DFT results

| formula | system | method | remark | Ga 2p core-level binding energy shift relative to the Ga average in the defect-free film [eV] |
|---|---|---|---|---|
| a-InGaZnO$_4$ model prepared by cooling at 270 K/ps | Ga atom (neighbours O at 1.83, 1.84, 1.85 and 1.87 Å; nearest metal Zn at 3.01 Å; 2.47 Å from the defect) at interstitial H (charge +1; as a hydroxyl; nearest metals Ga at 2.5 Å, In at 2.7 Å, Zn at 3.0 Å, In at 3.2 Å and Ga at 3.6 Å) | LAK ΔSCF on r2SCAN geometries | not checked against measurements; a learned potential made the glass; without the cell's charged background, about 0.2 eV higher per unit of positive charge | 0.26 |
| a-Ga$_2$O$_3$ | Ga atom (neighbours O at 1.83, 1.85, 1.85 and 1.90 Å; nearest metal Ga at 2.80 Å), pristine, quenched model 1 | HSE06 ΔSCF on r2SCAN geometries | not checked against measurements; a learned potential made the glass | 0.19 |